{"formula": "MnYBaS4", "sg": "P21/m, No. 11", "case": "neutral manganese antisite on the yttrium site, 28 atoms/cell", "xc": "r2SCAN", "average nearest-neighbor outward relaxation at the defect site [Å]": -0.058, "largest host-atom relaxation distance [Å]": 0.721}